Relaxed structures from a DFT study of the aqueous cleavage of the Si-O bond of Si-OH at a corner of the cage Si4O6, whose other corners bear H (a cluster model of SiO2) by water; 3 further explicit waters

They can include metastable forms and fragments. Learned potentials proposed many of the starting structures.

The products' complex (12 H, 11 O and 4 Si atoms, singlet), relaxed in B3LYP-D4 in a continuum of water:
27
pbc="F F F"
O -1.629 1.249 -1.204
Si -0.577 2.405 -0.65
O 0.193 2.966 -2.008
Si 0.957 1.867 -2.989
O -0.213 0.751 -3.362
Si -1.019 0.008 -2.117
O 0.184 -0.655 -1.179
Si 1.403 0.341 -0.63
O 1.591 -1.6 2.317
O 0.588 1.551 0.17
O 2.003 1.06 -1.986
O -2.17 -0.858 1.801
O -0.063 0.541 2.909
O -0.416 -2.719 0.711
O 2.519 -0.393 0.228
H -1.21 3.445 0.146
H 1.598 2.461 -4.152
H -2.018 -0.957 -2.549
H 1.042 -0.86 2.679
H 0.932 -2.178 1.871
H -1.655 -1.615 1.439
H 0.216 1.096 2.159
H -0.876 0.089 2.573
H -0.617 -3.625 0.431
H -0.201 -2.225 -0.104
H -2.799 -1.253 2.423
H 2.237 -0.892 1.074

An intermediate (12 H, 11 O and 4 Si atoms, singlet), relaxed in B3LYP-D4 in a continuum of water:
27
pbc="F F F"
O 1.021 -2.917 0.26
Si -0.351 -2.081 -0.136
O -1.141 -1.843 1.306
Si -0.309 -1.12 2.555
O 1.055 -2.043 2.743
Si 2.01 -2.17 1.38
O 2.222 -0.655 0.84
Si 0.927 0.483 0.455
O -0.35 1.798 0.092
O 0.138 -0.583 -0.616
O 0.184 0.328 1.964
O -0.247 2.814 -2.315
O -0.046 0.277 -3.281
O 2.005 1.622 -0.064
O -2.849 1.067 0.563
H -1.172 -2.762 -1.13
H -1.101 -1.018 3.774
H 3.23 -2.93 1.629
H -1.297 1.523 0.277
H -1.086 3.216 -2.589
H -0.187 1.958 -2.812
H 0.791 0.064 -3.722
H 0.038 -0.102 -2.379
H 2.922 1.309 -0.046
H -0.325 2.233 -0.821
H -2.916 0.104 0.667
H -3.167 1.427 1.406

An intermediate (12 H, 11 O and 4 Si atoms, singlet), relaxed in B3LYP-D4 in a continuum of water:
27
pbc="F F F"
O 0.947 -2.221 1.91
Si -0.699 -2.498 1.953
O -0.988 -3.41 0.585
Si -0.626 -2.656 -0.845
O 0.988 -2.258 -0.723
Si 1.486 -1.374 0.595
O 0.603 0.015 0.54
Si -1.084 -0.012 0.298
O -2.079 1.167 0.888
O -1.396 -1.058 1.687
O -1.417 -1.22 -0.835
O -0.13 3.579 -0.621
O 0.742 0.18 -3.022
O -0.894 1.14 -1.164
O 1.694 2.535 1.109
H -1.111 -3.185 3.172
H -0.914 -3.479 -2.014
H 2.924 -1.139 0.612
H -2.444 0.953 1.759
H 0.539 3.35 0.073
H -0.812 4.095 -0.163
H 1.253 -0.569 -2.676
H 1.41 0.821 -3.312
H -0.268 0.805 -1.871
H -0.65 2.102 -0.965
H 1.363 1.62 0.98
H 1.563 2.719 2.052
